Computed values

crystal; case; functional; remark; excess energy of S on a substitutional site over the most favorable S configuration there [eV]; energy of the S_Ir–v_Ir pair above the most favourable S configuration there [eV]; excess energy of interstitial or interstitialcy S over the most favorable S state there [eV]
S diffusion along the Ir Σ5(001) twist GB (fcc); -; RPBE; the same calculation in r2SCAN missed its lab check; 0.00; 0.43; 1.11
sulfur interfacial diffusion at the coincidence-lattice interface of Ir(111) against N-terminated WC-type TaN(0001); 16:13 coincidence cell, rotation angle 13.9°, TaN strained by 2.7% and 2.7%; r²SCAN; "this method missed its lab check; an idealized interface"; 0.00; 0.61; 0.11